transition-state theory on rev-vdW-DF2//r2SCAN+rVV10 run on Si(111), with one Cl on each top Si atom, etch step H(g) → H (on the site's own Si), with the surface's Si-Si (the named bond) parted (the first reaction of H• near the Si-Si back bond of (*Si)2SiCl2; once the site has reacted with 1 Cl2), 1.15 nm² cell (remark: r2SCAN+rVV10 missed its lab check on barriers; an adsorbed atom starts beneath the surface; another bond may react more easily; includes the strain of a crowded layer; semilocal DFT tends to lower or remove radicals' barriers) finished: log10 of the reaction rate per free site (s⁻¹) from the gas at 1 Torr and 25 °C = 3.8, log10 of the reaction rate per free site (s⁻¹) from the gas at 1 Torr and 250 °C = 4.5, log10 of the reaction rate per free site (s⁻¹) from the gas at 1 Torr and 600 °C = 4.8
r²SCAN run on a-In–Ga–Zn–O with cation ratio In:Ga:Zn = 4:1:1, Zn atom (neighbours O at 1.89, 1.99 and 2.05 Å; H at 1.64 Å; nearest metal In at 3.00 Å; 1.64 Å from the defect) at an O vacancy holding two H (charge 0; as two H on metals; the missing O was bonded to 3 In and 1 Zn; nearest metals In at 2.2 Å, Zn at 2.2 Å, In at 2.3 Å, In at 2.5 Å and Ga at 3.2 Å) (remark: not checked against measurements; a learned potential made the glass; with the core hole its sign may differ) finished: Zn 1s binding energy shift without final-state effects, relative to the Zn average in the defect-free film = -0.04 eV, initial-state Zn 1s core-level binding energy shift relative to the same atom in the defect-free structure = 0.27 eV
HSE06//r2SCAN+rVV10 run on HF-loaded (1.0 per nm²) GaN(10-10) with one OH bound to each top Ga and one H bound to each top N, 0.99 nm² surface cell (remark: a rebuilt layer, which a real surface needn't reach) finished: vacuum-level shift ΔE_vac from the unmodified surface, with the slab-interior potential as reference = 0.09 eV
r²SCAN run on fluorine at the symmetric [001] tilt boundary Σ13 (510) of bcc tungsten, interstitial solute, areal density 1.3 nm⁻² finished: closest F-W approach = 2.11 Å, Bader-analysis charge state of the fluorine solute (negative = electrons gained) = -0.83 e, extra boundary-normal displacement of the grains compared with the clean boundary (positive = expansion) = 0.16 Å
r²SCAN run on nitrogen vacancy with an added hydrogen atom near the interface of Si3N4 deposited on the polar faces of Al0.25Ga0.75N, 1.2 Å into the a-Si3N4 layer from interface 1 with the (0001) metal face of Al0.25Ga0.75N (remark: one site in one model; one charge is only metastable; the glass itself may hold the carrier; the passivant doesn't stay bonded at the defect; its depth differs with its charge; the same calculation in HSE06 missed its lab check) finished: (+4/+3) charge transition level above the VBM of Al0.25Ga0.75N = 0.16 eV, (+4/+2) charge transition level above the VBM of Al0.25Ga0.75N = 0.02 eV, (+3/+2) charge transition level above the VBM of Al0.25Ga0.75N = -0.11 eV
r2SCAN+rVV10 run on α-cristobalite SiO2(101) with 4.9 single silanols per nm², band of the antisymmetric Si-O stretch of O bonded to C and Si (mixed with the O-C stretch of CH3 bonded to O; one mode per cell) at the reacting site after the step O-H* + SiPh(OMe)3 → O-SiPh(OMe)2* + MeOH, 1.6 nm² cell (remark: not checked against measurements; the product may have lower forms) finished: IR intensity per cell with the field normal to the surface = 0.9 km/mol
r²SCAN run on Si-Si + N complex at a regular bond near the Si4O5N2/Si(001) interface, z = 1.0 Å into Si, with z = 0 at interface 1 (remark: one site in one model; not checked against measurements) finished: energy change on passivation, with atoms exchanged with N2 molecules and the Fermi level at the centre of the silicon band gap (negative if energy is released) = -0.68 eV, energy of the passivation reaction consuming NH3 and liberating 3/2 H2, for a Fermi level in the middle of the Si gap (negative values exothermic) = 0.31 eV
r²SCAN run on amorphous indium-gallium oxide (1:2 In:Ga), O atom (bonded to 3 Ga; 2.66 Å from the defect) at an O vacancy holding one H (charge +1; as H on metal; the missing O was bonded to 3 Ga; nearest metals Ga at 1.9 Å, Ga at 1.9 Å, Ga at 2.6 Å, In at 3.2 Å and Ga at 3.3 Å) (remark: not checked against measurements; a learned potential made the glass; without the cell's charged background, about 0.2 eV higher per unit of positive charge; with the core hole its sign may differ) finished: O 1s binding energy shift without final-state effects, relative to the O average in the defect-free film = 0.03 eV, initial-state O 1s core-level binding energy shift relative to the same atom in the defect-free structure = -0.15 eV
r²SCAN run on baddeleyite-type hafnium(IV) oxide, nearest-neighbor Lu_Hf–Sc_Hf pair, ground-state structure at each charge state q (remark: not checked against measurements) finished: Ω_rel at q = 0 = 7.9 Å3, biaxial strain coefficient of the formation energy, (001) plane, tensile strain positive, charge state q = 0 = -131 meV/%, formation energy change per unit tensile strain under [100] uniaxial stress, defect charge 0 = -78 meV/%
r2SCAN+rVV10 run on Ta2O5 (amorphous), one Ne atom, at one cell's bottleneck, in a ring of 5 Ta and 5 O atoms, centred 1.49 Å from the nearest atom of the undisturbed glass, closest contact Ne to O 2.24 Å (remark: not checked against measurements; a learned potential made the glass; bonds of the glass change; the barrier is only a lower bound for its path; the top is approximate, as no saddle converged) finished: energy barrier for permeation from the gas phase to the highest saddle point on the most favourable path through the glass = 1.59 eV, percolation barrier for diffusion through the glass, measured from the deepest site = 1.79 eV, zero-point energy (ZPE) correction to the energy barrier for permeation = 0.04 eV
r2SCAN molecular dynamics run on restructured a-Si3N4 with NH2 and NH, one impact of a neutral 5 eV O atom, incidence ⊥ surface, N 1.12 Å off the incident axis at depth 4.2 Å, Si 0.41 Å off it at depth 5.2 Å, slab T = 0 K, depth from the top host atom (+ below, − above) (remark: the total energy wasn't well conserved; one trajectory, not a mean; a learned potential made the glass) finished: potential energy change ΔV at 48.8 fs along the trajectory = -0.96 eV, potential energy change ΔV at 56.3 fs along the trajectory = -0.54 eV, potential energy change ΔV at 63.2 fs along the trajectory = 0.89 eV, potential energy change ΔV at 67.4 fs along the trajectory = 0.75 eV, potential energy change ΔV at 121.4 fs along the trajectory = 1.93 eV, potential energy change ΔV at 193.4 fs along the trajectory = 0.76 eV
DD-PBE0 on HSE06 geometries run on hafnium zirconate in Pc, No. 7, nearest-neighbor W_Hf–V_Hf pair, polar orthorhombic phase, Hf and Zr in alternate (001) planes, charge -3, spin 1/2, about C1 symmetry, nucleus: Hf with 7 O at 2.07 to 2.21 Å, 3.75 Å from the atom with the most spin finished: spin density integrated over the atom's Voronoi cell = 0.002 electrons
r²SCAN run on cubic BAs in F-43m, Cu on B's site, net spin 1 μB at charge -1 and 0 μB at charge -2 (remark: this method missed its lab check) finished: (-1/-2) charge transition level above the VBM = 0.81 eV, (-1/-2) charge transition level below the CBM = 0.57 eV
DD-PBE0 on HSE06 geometries run on monoclinic zirconium(IV) oxide, nearest-neighbor La_Zr–Sc_Zr pair, charge -1, spin 1/2, about C1 symmetry, nucleus: O with 1 O at 2.12 Å, 3 Zr at 2.18 to 2.21 Å and 1 Sc at 2.66 Å, 2.12 Å from the atom with the most spin (remark: this charge is never the stable one) finished: isotropic part of the ¹⁷O hyperfine tensor = -72.5 MHz, anisotropic ¹⁷O hyperfine coupling constant b (A∥ = a + 2b) = -75.8 MHz, ¹⁷O nuclear quadrupole coupling e²Qq/h = -6.98 MHz, spin density integrated over the atom's Voronoi cell = 0.467 electrons
r2SCAN on HSE06 geometries run on wurtzite aluminium nitride, nearest-neighbor Mg_Al–Y_Al pair, charge +1, spin 1, about C1 symmetry, nucleus: N with 2 Al at 1.88 to 1.91 Å, 1 Mg at 2.10 Å and 1 Y at 2.19 Å, with the most spin (remark: in a test radical the isotropic part was over 25% off the all-electron value) finished: ¹⁴N isotropic hyperfine coupling constant = 21.2 MHz, dipolar hyperfine coupling T of ¹⁴N (A∥ = A_iso + 2T) = 14.9 MHz
RPBE on r2SCAN geometries run on amorphous ZrB2 with one Zr atom replaced by Au, site average (remark: not checked against measurements; a learned potential made the glass; some hops end in hardly any well; some hops differ from the host atom's; only 2 sites gave a value; sites were chosen for an easy hop of the host's atom) finished: vacancy-hop activation energy relative to Zr self-diffusion (migration barrier difference minus binding energy) = -0.87 eV
PBEsol on HSE06 geometries run on zincblende SiGe in F-43m, No. 216, Zn_Si, an ordered alloy, charge -1, spin 1/2, about Cs symmetry, nucleus: Zn with 4 Ge at 2.38 to 2.50 Å, part of the defect, 2.5 Å from the atom with the most spin (remark: probably depends on the cell's size) finished: ⁶⁷Zn electric quadrupole coupling e²qQ/h = 18.1 MHz, spin density integrated over the atom's Voronoi cell = 0.060 electrons
r2SCAN + a Boltzmann size-effect model run on Co2MoB4 in Immm, No. 71, orientation-averaged, single crystal, diffuse surface scattering (p = 0) (remark: not checked against measurements; its bulk resistivity comes from a calculation that missed its lab check) finished: ρ(295 K) of a square wire, w = h = 5 nm = 44.0 uOhm cm, ρ(295 K) of a square wire, w = h = 10 nm = 27.8 uOhm cm, ρ(295 K) of a square wire, w = h = 20 nm = 19.5 uOhm cm, ρ(295 K) of a square wire, w = h = 50 nm = 14.6 uOhm cm
HSE06 run on α-calcium difluoride, Zr_Ca (remark: less sure for a partly filled d or f shell; the host's gap may be too narrow) finished: (0/-2) charge transition level above the VBM = 9.06 eV, (0/-2) charge transition level below the CBM = 0.38 eV
HISS run on carbon vacancy close to the interface between a SiO2 overlayer and 4H-SiC(1-100), site bonded to 1 O + 3 Si, 4H-SiC region, 0.2 Å from interface 2 (remark: one site in one model; one charge is only metastable; the defect moves or rebonds away from this site; includes a wider rearrangement of the stack; the same calculation in HSE06 missed its lab check) finished: 0/-1 CTL referenced to the 4H-SiC VBM = 4.52 eV, 0/-2 CTL referenced to the 4H-SiC VBM = 4.30 eV, -1/-2 CTL referenced to the 4H-SiC VBM = 4.08 eV
HSE06 on r2SCAN geometries run on a-In–Ga–Zn–O with cation ratio In:Ga:Zn = 1:2:1, O atom (bonded to 2 Ga and 1 Zn; 3.15 Å from the defect) at an O vacancy (charge 0; the missing O was bonded to 1 In, 1 Ga and 1 Zn; nearest metals Ga at 1.7 Å, Zn at 1.7 Å, In at 2.9 Å, Ga at 3.1 Å and Ga at 3.2 Å) (remark: such values missed their lab check; a learned potential made the glass; includes a lasting rearrangement of the glass) finished: ¹⁷O quadrupolar coupling constant C_Q = 5.65 MHz
RPBE//r2SCAN+rVV10 run on a-Al2O3 with 7.2 F atoms/nm², etch step *AlF2 + *O + HF(g) + HF(g) → *AlF2-F + *O-H + HF(g) (HF splitting its H-F bond over AlF2 and O, with a second HF as the proton's relay), initial bond lengths of the site's one Al: Al–F 1.65 and 1.72 Å, Al–O 1.79 and 1.82 Å, 1.11 nm² surface cell (remark: not checked against measurements; a better way to the gas may need less; one patch of a glass that a learned potential made; one site of one small amorphous model; the surface is metastable, as it has a lower form) finished: energy required to desorb the volatile reaction product = 0.42 eV
r2SCAN with HSE06 band edges run on alpha-TeO2 in P41212, Ag on Te's site finished: ZPL for capture of a valence-band hole (initial charge state -3) = 2.13 eV, E_rel (h⁺ capture at q = -3) = 0.78 eV, classical barrier for nonradiative hole capture in charge state -3 = 0.57 eV
harmonic transition-state theory on optB88-vdW//rev-vdW-DF2 run on the reaction AlH(CH3)2* → AlH(CH3)* + CH3* on Al-terminated RuAl(100) precovered with 11.2 CO per nm², 1.07 nm² cell (remark: the same calculation in rev-vdW-DF2 missed its lab check on clean surfaces' barriers; the layer rearranges into a higher form than its reference, and a lower one may exist; the barrier may be too low, as DFT didn't follow the whole path) finished: base-10 logarithm of the reaction probability per incident gas molecule at 300 °C, if not blocked by the layer = -20.8
RPBE//rev-vdW-DF2 run on CO2 adsorbed on Ru(10-15) precovered with 14.8 O per nm², 1.35 nm² cell (remark: the same calculation in rev-vdW-DF2 missed its lab check on clean surfaces; the search may have missed a lower arrangement of the layer; it binds differently on the clean surface) finished: ΔΔE_ads vs. clean surface (positive = weaker binding) = 0.59 eV
r2SCAN+rVV10//rev-vdW-DF2 run on Pt–CO bond cleavage in adsorbed Pt(CO), giving Pt* + CO*, on Pt(111) (remark: this method puts whole depositions too far uphill) finished: energy change of the surface reaction, each species adsorbed on its own = 0.17 eV
ωB97M-V//ωB97X-D3(BJ) run on gas-phase ligand exchange CpIr(COD) + HCOOH → Ir(HCOO)(COD) + CpH, cod: 1,5-cyclooctadiene finished: Eckart transmission coefficient for the highest-energy transition state at 100 °C = 3.9, Eckart transmission coefficient for the highest-energy transition state at 200 °C = 2.4, Eckart transmission coefficient for the highest-energy transition state at 300 °C = 1.8, Eckart transmission coefficient for the highest-energy transition state at 400 °C = 1.6
r²SCAN run on amorphous gallium-zinc oxide (1:5 Ga:Zn), Ga atom (bonded to 4 O at 1.83 to 1.87 Å), undefected host, quenched structure no. 4 (remark: such values missed their lab check; a learned potential made the glass) finished: C_Q(⁷¹Ga) = -15.5 MHz, ηQ = 0.37
HISS run on Si dangling bond with three Si back-bonds in the near-interface region of Si(001) covered by HfSiO4, 0.6 Å into the Si from interface 1, the upper (001) face of Si against HfSiO4, total charge 0, reaction: Si• + H2S → Si-SH + H (remark: one path at one site in one model; the released atom ends up bonded, not free; an end point may not be fully relaxed; not checked against measurements) finished: formation energy of the final state from the neutral dangling bond and gas-phase H2S = 0.93 eV
LAK on r2SCAN geometries run on amorphous In-Zn oxide (In:Zn = 1:5), Zn atom (bonded to 4 O; 3.83 Å from the defect) at interstitial H (charge +1; as a hydroxyl; nearest metals Zn at 2.3 Å, Zn at 2.3 Å, Zn at 2.6 Å, Zn at 2.6 Å and Zn at 2.7 Å) (remark: such values missed their lab check; a learned potential made the glass) finished: ⁶⁷Zn quadrupolar coupling constant C_Q = 6.1 MHz
DD-PBE0 on HSE06 geometries run on HfSiO4 in I41/amd, Al on Si's site next to Y on Hf's site, charge -1, spin 1/2, about Cs symmetry, nucleus: Y with 8 O at 2.17 to 2.40 Å, part of the defect, 2.28 Å from the atom with the most spin finished: spin density integrated over the atom's Voronoi cell = -0.004 electrons
r²SCAN run on oxygen vacancy near the interface between Al2O3 and As-terminated In0.5Ga0.5As(001), 1.8 Å inside the amorphous Al2O3 layer from interface 1, the top As-terminated (001) In0.5Ga0.5As face (remark: one site in one model; one charge is only metastable; the glass itself may hold the carrier; the same calculation in HSE06 missed its lab check) finished: (0/-1) charge transition level above the VBM of In0.5Ga0.5As = 0.98 eV, (0/-2) charge transition level above the VBM of In0.5Ga0.5As = 0.88 eV, (-1/-2) charge transition level above the VBM of In0.5Ga0.5As = 0.78 eV